Calculated properties

Q: What does HISS give for the (100) surface of Zn2SnSiAs4 in I-42m (11.4 Å film)?
A: The computed band gap is 1.19 eV.

Task: estimate the HSE06 result for the (100) surface of SrAu₃Sn₂ in C2/m (d_slab = 8.3 Å).
Answer: computed band gap 0.00 eV